r2SCAN gives an O vacancy near the interface between amorphous Al$_{2}$O$_{3}$ and bixbyite In$_{2}$O$_{3}$(001), Al$_{2}$O$_{3}$ on top (a-Al$_{2}$O$_{3}$ side, 4.0 Å from interface 1, site with 3 Al nearest neighbors) (remark: one site in one model; shallow levels aren't counted; includes a wider rearrangement of the stack; a lower structure may be missing) a q (stable for all E$_{F}$ in the bixbyite In$_{2}$O$_{3}$ gap) of 2 e.